Computed values

Q: What does binary-encounter-Bethe (BEB) theory on G0W0 levels//ωB97X-D3(BJ) give for gaseous AlF2I (name: difluoroiodoaluminium) (remark: not checked against measurements)?
A: The electron-impact ionization rate constant (Maxwellian EEDF, Te = 2 eV) is 2.2e-16 m³/s, the electron-impact ionization rate constant (Maxwellian EEDF, Te = 3 eV) is 1.9e-15 m³/s, the electron-impact ionization rate constant (Maxwellian EEDF, Te = 5 eV) is 1.3e-14 m³/s and the electron-impact ionization rate constant (Maxwellian EEDF, Te = 10 eV) is 6.6e-14 m³/s.

Task: estimate the binary-encounter-Bethe (BEB) theory on Hartree-Fock orbitals with an ωB97M-V threshold result for gaseous V(SH)4 (name: tetrakis(sulfanyl)vanadium) (remark: not checked against measurements; its ionization threshold is unsure).
Answer: electron-impact ionization rate constant (Maxwellian EEDF, Te = 2 eV) 5.2e-16 m³/s and electron-impact ionization rate constant (Maxwellian EEDF, Te = 3 eV) 4.4e-15 m³/s

Task: estimate the binary-encounter-Bethe (BEB) theory on G0W0 levels//ωB97X-D3(BJ) result for gaseous SnF2Cl (name: chlorodifluorotin) (remark: not checked against measurements).
Answer: electron-impact ionization rate constant (Maxwellian EEDF, Te = 2 eV) 9.8e-17 m³/s, electron-impact ionization rate constant (Maxwellian EEDF, Te = 3 eV) 1.1e-15 m³/s, electron-impact ionization rate constant (Maxwellian EEDF, Te = 5 eV) 8.8e-15 m³/s and electron-impact ionization rate constant (Maxwellian EEDF, Te = 10 eV) 5.3e-14 m³/s

Task: estimate the binary-encounter-Bethe (BEB) theory on G0W0 levels//ωB97X-D3(BJ) result for gaseous ZrMe2 (name: dimethylzirconium) (remark: not checked against measurements; a ground state's spin is unsure).
Answer: electron-impact ionization rate constant (Maxwellian EEDF, Te = 2 eV) 1.9e-15 m³/s, electron-impact ionization rate constant (Maxwellian EEDF, Te = 3 eV) 8.6e-15 m³/s, electron-impact ionization rate constant (Maxwellian EEDF, Te = 5 eV) 3.5e-14 m³/s and electron-impact ionization rate constant (Maxwellian EEDF, Te = 10 eV) 1.3e-13 m³/s